Simulation summary

CuInGe2P4 in I-4; r2SCAN meta-GGA; average electron effective mass 0.25 m₀
CuCd2I5 in P21/m, No. 11; r²SCAN+rVV10; average electron effective mass 0.92 m₀
SrTeO3 in R3m, No. 160; r2SCAN meta-GGA; average electron effective mass 0.48 m₀
Zn2Al3Sb3Se2 in Imm2, No. 44; r²SCAN+rVV10; average electron effective mass 0.14 m₀